r2SCAN molecular dynamics predicts that the recoil ejection of HfF3 from the surface of fluorinated monoclinic HfO2(001), with 7.6 bridging F per nm², then modified (O replaced by 2 F: 0.9 per nm²) (kick along the outward normal to the group HfF3 as a whole with ligands that it shared with its neighbours, which has 4 Hf-O and 3 F-Hf bonds to the surface and whose Hf lies 2.30 Å below the highest atom, 1.06 nm² cell at 0 K, one trajectory after a recoil of 23.94 eV, the departing fragment being the kicked atoms with any ligands that hung on them, less any that have broken away) (remark: may be off, as the trajectory didn't conserve energy well) has a kinetic energy of the departing fragment along the normal (at 109.7 fs) of 7.65 eV, a kinetic energy of the departing fragment along the normal (at 132.56 fs) of 5.74 eV, a kinetic energy of the departing fragment along the normal (at 155.92 fs) of 4.78 eV, a kinetic energy of the departing fragment along the normal (at 183.44 fs) of 3.26 eV, a kinetic energy of the departing fragment along the normal (at 214.03 fs) of 3.23 eV and a kinetic energy of the departing fragment along the normal (at 246.94 fs) of 3.24 eV.
r2SCAN molecular dynamics predicts that the recoil ejection of AlF from the surface of surface obtained by adding 3.1 F atoms per nm² to bare Al(100) (outward normal recoil on the AlF moiety as a whole, bridging ligands shared with neighbours included, surface coordination 7 Al-Al/1 F-Al, Al 3.82 Å down from the highest atom, 1.27 nm² surface cell, 0 K, 5.907 eV, one trajectory, ejecta defined as the kicked atoms with ligands still bound, less any that have separated) has a kinetic energy of the departing fragment along the normal (at 10.33 fs) of 5.16 eV, a kinetic energy of the departing fragment along the normal (at 21.96 fs) of 3.90 eV, a kinetic energy of the departing fragment along the normal (at 37.23 fs) of 2.60 eV, a kinetic energy of the departing fragment along the normal (at 53.97 fs) of 1.63 eV, a kinetic energy of the departing fragment along the normal (at 76.66 fs) of 0.60 eV and a kinetic energy of the departing fragment along the normal (at 115.89 fs) of 0.41 eV.
r2SCAN molecular dynamics gives the recoil ejection of Ga(OH2) from the surface of surface of amorphous InGaZnO4, initially bare, with 12.0 HCl per nm² added (outward normal recoil of the entire Ga(OH2) group, E = 20.41 eV (4 Ga-O bonds to the substrate, Ga depth 6.90 Å from the topmost atom), 1.16 nm² lateral cell, 0 K, 1 trajectory, ejected fragment = kicked atoms + ligands carried along − any that split off) (remark: may be off, as the trajectory didn't conserve energy well; a learned potential made the glass) a kinetic energy of the departing fragment along the normal (at 78.57 fs) of 4.91 eV, a kinetic energy of the departing fragment along the normal (at 95.56 fs) of 2.38 eV, a kinetic energy of the departing fragment along the normal (at 122.76 fs) of 1.30 eV, a kinetic energy of the departing fragment along the normal (at 147.21 fs) of 3.09 eV, a kinetic energy of the departing fragment along the normal (at 165.12 fs) of 4.13 eV and a kinetic energy of the departing fragment along the normal (at 180.3 fs) of 4.95 eV.
r2SCAN molecular dynamics gives the recoil ejection of W from the surface of initially bare W(110), then modified (added H: 21.2 per nm²) (kick along the outward normal to the W atom, which has 10 W-W and 4 W-H bonds to the surface and lies 1.21 Å below the highest atom, 0.85 nm² cell at 0 K, one trajectory after a recoil of 10.82 eV, the departing fragment being the kicked atoms with any ligands that hung on them, less any that have broken away) a kinetic energy of the departing fragment along the normal (at 216.29 fs) of 0.19 eV, a kinetic energy of the departing fragment along the normal (at 308.64 fs) of 0.39 eV, a kinetic energy of the departing fragment along the normal (at 387.36 fs) of 0.37 eV and a kinetic energy of the departing fragment along the normal (at 468.47 fs) of 0.31 eV.
r2SCAN molecular dynamics gives the recoil ejection of Si(OH)2 from the surface of initially bare α-quartz SiO2(0001), closed by siloxane bridges, then modified (added HF: 4.9 per nm²) (kick along the outward normal to the group Si(OH)2 as a whole, which has 2 Si-O bonds to the surface and whose Si lies 1.32 Å below the highest atom, 1.44 nm² cell at 0 K, one trajectory after a recoil of 19.47 eV, the departing fragment being the kicked atoms with any ligands that hung on them, less any that have broken away) a kinetic energy of the departing fragment along the normal (at 110.17 fs) of 0.59 eV, a kinetic energy of the departing fragment along the normal (at 140.72 fs) of 0.37 eV and a kinetic energy of the departing fragment along the normal (at 176.39 fs) of 0.86 eV.